DFT results

formula	space group	case	theory	remark	result
villiaumite (NaF)	-	substitutional O on the F site (O$_{F}$), substitution level 1/16	DFT (PBEsol)	-	net spin magnetic moment per cell 0.999 μB
trigonal Cs$_3$Sb$_2$Br$_9$	P$\bar{3}$m1	substitutional Mg on the Sb site (Mg$_{Sb}$), 25% Mg doping	HSEsol	doubtful	net spin magnetic moment per cell 1 μB
CrO$_3$	Ama2	substitutional vanadium on the Cr site, substitution level 1/8	PBE+D3(BJ)	-	net spin magnetic moment per cell 1 μB; maximum local spin moment 0.508 μB
Ga4TeSe2S	P3m1	Hg substituting for Ga (site 2 of 4), 1 in 16	DFT-LDA	doubtful	net spin magnetic moment per cell 0.463 μB; maximum local spin moment 0.040 μB
MnFe5Se6	P-3m1	In substituting for Fe (site 2 of 3), 20% In	DFT-LDA	doubtful	net spin magnetic moment per cell 4.534 μB
ordered GaTe$_{0.25}$Se$_{0.25}$S$_{0.5}$	P3m1	substitutional Bi on the Te site (Bi$_{Te}$), substitution level 1/4	PBE0	doubtful	net spin magnetic moment per cell 0.000 μB; maximum local spin moment 0.000 μB
W$_2$MoS$_5$Se	-	substitutional Bi on the S site (Bi$_{S}$) (site 4 of 5) in a sheet, substitution level 1/15	DFT (PBE)	-	net spin magnetic moment per cell 1 μB; maximum local spin moment 0.174 μB
InGa$_3$Al$_2$N$_6$	P$\bar{4}$m2	substitutional Pb on the In site (Pb$_{In}$), substitution level 1/4	DFT (PBEsol)	doubtful	net spin magnetic moment per cell 0.111 μB; maximum local spin moment 0.013 μB
Tl$_3$VSe$_4$	I$\bar{4}$3m	substitutional P on the Se site (P$_{Se}$), substitution level 1/16	DFT-LDA	-	net spin magnetic moment per cell 1 μB; maximum local spin moment 0.351 μB
MgB$_2$SnO$_6$	R$\bar{3}$	substitutional Si on the B site (Si$_{B}$), 25% Si doping	r2SCAN meta-GGA	doubtful	net spin magnetic moment per cell 0.438 μB; maximum local spin moment 0.178 μB
zinc-blende SnC	F$\bar{4}$3m	substitutional B on the C site (B$_{C}$), 25% B doping	DFT (PBE)	doubtful	net spin magnetic moment per cell 0.312 μB; maximum local spin moment 0.067 μB
AlN	F$\bar{4}$3m	neutral N vacancy (V$_{N}$), 54 atoms per supercell	r2SCAN meta-GGA	doubtful	net spin magnetic moment per cell 1 μB